{"formula": "reaction TiH₂F(g) + e⁻ → TiH₂(g) + F⁻(g)", "xc": "PBE0-D3(BJ)//ωB97X-D3(BJ)", "remark": "not checked against measurements", "0 K thermochemical threshold energy [eV]": 2.94}